Calculated properties

Task: estimate the HSE06+D3(BJ) result for In2Sb2TeS5 (space group #8).
Answer: energy of mixing ΔE_mix (reference states: InSbS3 and InSbTe3, both in space group P3m1) 50.49 meV atom⁻¹